DFT results

elementary step SiHCl₂* + * → SiCl₂* + H* on Rh(211)
functional: optB88-vdW//rev-vdW-DF2
remark: not checked against measurements
reaction energy relative to isolated adsorbed species, without coadsorbate interactions: -0.86 eV

amorphous In-Zn oxide (In:Zn = 1:1), O atom (bonded to 1 In and 3 Zn at 1.95 to 2.28 Å), defect-free, quenched sample 4
functional: LAK on r2SCAN geometries
remark: such values missed their lab check; a learned potential made the glass
¹⁷O quadrupolar coupling constant C_Q: -2.17 MHz